MnSnO4 [Cmmm]; r²SCAN+U; density ρ: 6.15 g/cm^3; formation energy with respect to competing phases: 50 meV atom⁻¹
GaOBr [Pca21]; r²SCAN+rVV10; density ρ: 4.34 g/cm^3; formation energy with respect to competing phases: 5 meV atom⁻¹; E_coh: 4.05 eV/atom
CoB2O4 (cobalt metaborate) [#82]; r²SCAN; density ρ: 4.12 g/cm^3; formation energy with respect to competing phases: 54 meV atom⁻¹; E_coh: 6.21 eV/atom
Cu2HfBr6 [R-3]; r²SCAN+rVV10; density ρ: 5.50 g/cm^3; formation energy with respect to competing phases: 34 meV atom⁻¹; E_coh: 3.64 eV/atom